First-principles data

formula  space group  case  method  remark  result
gas-phase dissociative electron attachment e⁻ + 1-C4F8 → CF2CFCF2CF2 + F⁻  -  parent molecule: octafluoro-1-butene  r2SCAN-D4//ωB97X-D3(BJ)  not checked against measurements  thermochemical threshold energy at 0 K 1.91 eV
scission of surface-bound NH2NH into surface-bound NH2 and NH on the Hf/N termination of HfN(100)  -  -  optB88-vdW//rev-vdW-DF2  the same calculation in rev-vdW-DF2 missed its lab check; the program warned about an electronic state  activation barrier from the adsorbed reactant 0.59 eV
inner-sphere complexation of [Ni(H2O)6]²⁺ with F⁻ in water to give [NiF(H2O)5]⁺ and H2O  -  -  r2SCAN-D4/SMD//B3LYP-D4 with 12 explicit outer waters  the same calculation in ωB97M-V/SMD missed its lab check; the method's mean absolute error on like measurements is 1.9 log units  log10 of the binding constant at 25 °C 3.5
clean Si(001)-2×1, with one Sb atom just under the site  -  reaction BH3(g) → BH2* + H* (dissociative adsorption) at the two atoms of one dimer (bare Si and bare Si), 2.36 nm² cell  r2SCAN+rVV10  not checked against measurements  adsorption energy before reaction (negative if bound) -2.04 eV; reaction energy (from the separated reactants to the product) -1.97 eV
clean Si(001)-2×1, with one P atom just under the site  -  reaction AsH3(g) → AsH2* + H* (dissociative adsorption) at the two atoms of one dimer (bare Si and bare Si), 2.36 nm² cell  RPBE//r2SCAN+rVV10  not checked against measurements  reaction energy (from the separated reactants to the product) -1.87 eV
amorphous SiO2 containing one OH for every six silicon atoms (simulated as Si36O75H6)  -  reaction Si-O + HF → Si-F + H-O of one molecule with one Si-O bond, at one 1.61 Å bond picked as typical, with the attacked Si bonded to 4 O, and the leaving O to 2 Si at an angle of 156° to the bond  r2SCAN on r2SCAN+rVV10 geometries  not checked against measurements; the glass is a bond-switching model  energy of the molecule beside the bond before it reacts (relative to the free gas and the empty glass) -0.08 eV
elementary step Ru(OH)* + H* → Ru* + H2O* on RuAl(100) with Al termination  -  -  harmonic transition-state theory on r2SCAN+rVV10//rev-vdW-DF2  the same calculation in rev-vdW-DF2 missed its lab check on barriers; a lower path, on which other bonds change too, may exist  log10 of the forward rate constant in s⁻¹ (200 °C, per site at unit coverages) 0.6; log10 of the forward rate constant in s⁻¹ (300 °C, per site at unit coverages) 2.6; log10 of the forward rate constant in s⁻¹ (400 °C, per site at unit coverages) 4.0; log10 of the backward rate constant in s⁻¹ (300 °C, per site at unit coverages) 7.0
cubic Ir  No. 225  F_{i} migration, under 1 bar each of HF and H2, as if the solution stayed dilute and no compound formed  r2SCAN + harmonic transition-state theory  not checked against measurements  log10 of the permeability in atoms/(m s) (100 °C) -95.6; log10 of the permeability in atoms/(m s) (400 °C) -44.9; log10 of the permeability in atoms/(m s) (800 °C) -21.4
non-crystalline HfO2 with 6.7 F atoms per square nanometre  -  etch step HCl(g) → Cl (on 1 Hf) + H (on 1 O) (HCl splitting its H-Cl bond, starting over Hf and O), 1.19 nm² cell  r2SCAN+rVV10  not checked against measurements; no saddle was found; one patch of a glass that a learned potential made; the barrier from the intact adsorbed state is unknown; the surface is metastable, as it has a lower form  activation barrier (from the start of the path) 0.00 eV
isolated system of one neutral oxygen atom and one neutral tellurium atom  -  lowest electronic state found, classical scattering by the repulsive part of the potential, by centre-of-mass energy  scalar-relativistic CCSD(T)  not checked against measurements  momentum-transfer cross section (at 100 eV) 3.16 Å²; momentum-transfer cross section (at 300 eV) 1.88 Å²; momentum-transfer cross section (at 1000 eV) 0.915 Å²; momentum-transfer cross section (at 3000 eV) 0.416 Å²
Mg-V co-doped wurtzite AlN with 8.33% Mg and 4.17% V on the cation sites  -  stress-free, one quasi-random Al42Mg4V2N48 cell  PBEsol  the same calculation in r2SCAN+rVV10 missed its lab check  optical permittivity perpendicular to c 4.92; optical permittivity along c 5.21
Σ49 (853)[-111] symmetric tilt grain boundary in bcc Ta  -  -  PBEsol  the same calculation in r2SCAN missed its lab check  grain boundary energy 1.142 J/m²
pseudomorphic Ti on monolayer MoS2  -  -  r2SCAN+rVV10  this method missed its lab check on wetting  energy per atom to add monolayer 1 from the unstrained bulk metal (negative if it wets) 0.67 eV; energy per atom to add monolayer 2 from the unstrained bulk metal -0.06 eV; energy per atom to add monolayer 3 from the unstrained bulk metal 0.19 eV; change in surface energy from the first monolayer, against the bulk metal 1.23 J/m²; binding energy per atom of the first monolayer against free atoms (positive if bound) 4.20 eV
anatase TiO2  I41/amd  Pt on Ti's site  r²SCAN  the spin is unsure  unpaired electrons (charge +4) 2; unpaired electrons (charge +3) 3; unpaired electrons (charge +2) 2; unpaired electrons (charge +1) 1; unpaired electrons (charge 0) 0.0; unpaired electrons (charge -2) 0.0
amorphous InGaZnO4 of low density (5.24 g/cm³)  -  O atom (neighbours Ga at 1.89 Å (which has 4 O), In at 2.07 Å (5 O), In at 2.26 Å (4 O); 3.91 Å from the defect) at an O vacancy holding one H (charge 0; as H on metal; the missing O was bonded to 2 In and 2 Zn; nearest metals In at 2.1 Å, Zn at 2.4 Å, In at 2.4 Å, Zn at 2.6 Å and Ga at 4.1 Å)  r²SCAN  not checked against measurements; a learned potential made the glass; this form is never the stable one in HSE06  isotropic ¹⁷O hyperfine coupling -64.0 MHz; principal ¹⁷O hyperfine value (smallest in size) -52.6 MHz; principal ¹⁷O hyperfine value (middle in size) -52.9 MHz; principal ¹⁷O hyperfine value (largest in size) -86.6 MHz
the gas-phase dissociative ionization e⁻ + VF4 → VF3⁺ + F + 2 e⁻  -  -  ωB97M-V//ωB97X-D3(BJ)  not checked against measurements; a structure keeps a stray imaginary mode  thermochemical threshold energy at 0 K 14.73 eV